Calculated properties

When TlAuPuTe3 (#63) is calculated with r2SCAN+rVV10, the V_zz(Au) is -5.55 ×10²¹ V/m², the asymmetry parameter η of the Au EFG tensor is 0.03, the magnitude of C_Q(Au) is 73.4 MHz and the highest pure quadrupole resonance frequency of gold is 36.7 MHz.

When Ni5Ir2GaSi2 (P4/mbm) is calculated with r2SCAN, the V_zz(Ir) is -11.2 ×10²¹ V/m², the asymmetry parameter η of the Ir EFG tensor is 0.89, the magnitude of C_Q(Ir) is 220 MHz and the highest pure quadrupole resonance frequency of iridium is 124 MHz.

When Ni2Rh3Pt (C2/m) is calculated with r2SCAN, the V_zz(Pt) is 4.45 ×10²¹ V/m² and the asymmetry parameter η of the Pt EFG tensor is 0.66.

When MnPt5Si (P4/mmm) is calculated with r2SCAN, the V_zz(Si) is 0.53 ×10²¹ V/m².

When Sr6RhPt (#38) is calculated with r2SCAN+rVV10, the V_zz(Pt) is -12.4 ×10²¹ V/m² and the asymmetry parameter η of the Pt EFG tensor is 0.79.

When Ba4RhAu (C2/c) is calculated with r2SCAN+rVV10, the V_zz(Rh) is 1.34 ×10²¹ V/m², the asymmetry parameter η of the Rh EFG tensor is 0.62, the V_zz(Au) is 7.54 ×10²¹ V/m², the asymmetry parameter η of the Au EFG tensor is 0.38, the magnitude of C_Q(Au) is 99.8 MHz and the highest pure quadrupole resonance frequency of gold is 51.1 MHz.

We ran r2SCAN on LaAu2Ga3 (P6/mmm) and found that its V_zz(Au) is -13.4 ×10²¹ V/m² and its asymmetry parameter η of the Au EFG tensor is 0.00.

We ran r2SCAN on NdPtSn (#62) and found that its V_zz(Pt) is 9.51 ×10²¹ V/m² and its asymmetry parameter η of the Pt EFG tensor is 0.61.